Computed values

Within vdW-DF2, α-phosphorus sesquisulfide (Pnma) is found to have a heat of formation of -0.16 eV atom⁻¹. Measurements on P4S3 (Pnma) find a formation enthalpy of -37 kcal/mol (298 K).